DFT results

MgInCl3 (R-3c)
functional: DFT-HSE06
calculated band gap E_g: 4.30 eV

BeCdSi2As4 (No. 82)
functional: DFT-HSE06
calculated band gap E_g: 1.79 eV

Hg2Sb3Br (C2/c), start: r²SCAN
functional: GW (G₀W₀@r2SCAN)
calculated band gap E_g: 1.28 eV

Zn3InGaS5 (R3m), start: r²SCAN
functional: GW (G₀W₀@r2SCAN)
calculated band gap E_g: 1.52 eV

FeB-type YPt
functional: DFT-r2SCAN
calculated band gap E_g: 0.00 eV

Hf3Zr4Zn (No. 187)
functional: DFT-r2SCAN
calculated band gap E_g: 0.00 eV

lanthanum diarsenide (No. 1)
functional: DD-r2SCANH with spin-orbit coupling
calculated band gap E_g: 1.13 eV

InTiNbN4 (No. 46)
functional: DFT-HSE06
calculated band gap E_g: 1.92 eV

ZrNb (P4/mmm)
functional: DFT-r2SCAN
calculated band gap E_g: 0.00 eV

NaGaTi2O2 (No. 164)
functional: DFT-r2SCAN
calculated band gap E_g: 0.00 eV

KBi2O2Cl3 (No. 63)
functional: DFT-HSE06
calculated band gap E_g: 3.57 eV

La2GeI2 (R-3m)
functional: DFT-HSE06
calculated band gap E_g: 0.73 eV

K4TeO5 (I4)
functional: DD-r2SCANH with spin-orbit coupling
calculated band gap E_g: 5.63 eV

BiAsO4 (I41/amd)
functional: DD-r2SCANH with spin-orbit coupling
calculated band gap E_g: 4.87 eV

calcium silicofluoride (No. 148)
functional: DFT-HSE06
calculated band gap E_g: 10.15 eV

ZrNbGe (No. 139)
functional: DFT-r2SCAN
calculated band gap E_g: 0.00 eV

ThPtHg2 (No. 216)
functional: DFT-r2SCAN
calculated band gap E_g: 0.00 eV

AcZnPO (No. 129)
functional: DFT-HSE06
calculated band gap E_g: 1.25 eV

La3BiO4F4 (No. 215)
functional: DFT-HSE06
calculated band gap E_g: 4.23 eV

LiTiB4 (No. 191)
functional: DFT-r2SCAN
calculated band gap E_g: 0.00 eV

strontium metavanadate (No. 12)
functional: DD-r2SCANH with spin-orbit coupling
calculated band gap E_g: 5.88 eV

La3ScO6 (No. 14)
functional: DFT-HSE06
calculated band gap E_g: 5.88 eV

AgSbBr4 (No. 13)
functional: DFT-HSE06
calculated band gap E_g: 2.64 eV

LaRhO3 (Pnma)
functional: DFT-r2SCAN
calculated band gap E_g: 0.84 eV
experiment: band gap = 1.35 eV